Calculated properties

- ZrBe2 (P6/mmm): r2SCAN + spin-orbit coupling (remark: not checked against measurements; the lattice has imaginary phonons at 295 K in one or more functionals) product ρλ of resistivity and mean free path (constant mean free path, along a) 12.5 ×10⁻¹⁶ Ω m², product ρλ of resistivity and mean free path (constant mean free path, along c) 6.81 ×10⁻¹⁶ Ω m², product ρλ of resistivity and mean free path (constant mean free path, averaged over directions) 9.77 ×10⁻¹⁶ Ω m²
- α-Ti (P6_3/mmc), Ga–vacancy pair (GaTi–VTi), in the lowest form on its migration path: PBEsol (remark: a rival form or path lies close; this method missed its lab check) lowest principal value of the elastic dipole (positive if it expands the crystal) -9.4 eV, middle principal value of the elastic dipole (positive if it expands the crystal) -7.0 eV, highest principal value of the elastic dipole (positive if it expands the crystal) -5.9 eV
- one Mg atom on free-standing pristine monolayer 1H-WSe2: r2SCAN+rVV10 (remark: not checked against measurements) barrier to pass through the sheet from where it lands 3.72 eV
- Mo(110)-(2×1) with 0.5 ML of O in threefold hollow sites, Cl atom (bonded to 3 Mo of the surface) of reacted AlCl3 (split into AlCl2 (on O) and Cl (on Mo)), coverage 0.89 per nm²: PBEsol ΔSCF on r2SCAN+rVV10 geometries (remark: not checked against measurements; other products may be lower) core-level Cl 2p3/2 binding-energy shift (relative to Cl bonded to Al in gaseous AlCl3, after adding the adsorbate-free surface's work function) -2.19 eV